Computed values

When TiSiO$_4$ (P2) is calculated with SevenNet-0 (machine-learned potential), the min. optical phonon freq. at Γ (imag. as negative) is 27.10 1/cm.

We ran DFT (PBE) on AlIn$_2$GaO$_6$ (R3) and found that its min. optical phonon freq. at Γ (imag. as negative) is 130.9 1/cm.